{"compound": "ZnSr₂AsSb", "space_group": "Cmc2₁, No. 36", "method": "GGA-PBEsol", "shear modulus (Hill average) [GPa]": 26.30, "Young's modulus (Hill average) [GPa]": 64.11, "highest zone-centre vibration of the computed cell [cm⁻¹]": 220.4, "Poisson's ratio (Hill average)": 0.219, "longitudinal speed of sound in a polycrystal [km/s]": 3.829, "transverse speed of sound in a polycrystal [km/s]": 2.297}
{"compound": "Mo₃Nb₂Se₁₀", "space_group": "Cm, No. 8", "system": "two-dimensional crystal, 1 layer thick", "method": "r²SCAN+D3(BJ)", "mean distance to the nearest neighbour [Å]": 2.546, "height between the outermost atoms [Å]": 3.388, "lattice constant a [Å]": 3.371, "lattice constant b [Å]": 29.16}
{"compound": "Rh₃IrMg₄", "space_group": "R3̄m, No. 166", "system": "neutral V_{Ir} defect, 32-site supercell", "method": "r²SCAN", "mean outward shift of the defect site's first shell of neighbours [Å]": -0.012, "largest shift of a host atom [Å]": 0.034}
{"compound": "HfCu₂S₃(010) slab", "space_group": "P2₁/m, No. 11", "system": "7.3 Å slab", "method": "r²SCAN", "surface energy [J/m²]": 0.51}